step in which adsorbed C2H4 and adsorbed O react to give adsorbed CH2CH and adsorbed OH on Ru(0001)
functional: rev-vdW-DF2
d(C–H) at the transition state for the bond being cleaved: 1.51 Å
H-O bond length in the transition state (forming bond): 1.28 Å
abs(ν_imag) at the TS, rigid slab: 1571 cm-1
net adsorbate charge at the transition state from Bader analysis: -1.03 e
ZPE correction to E_a,fwd: -0.15 eV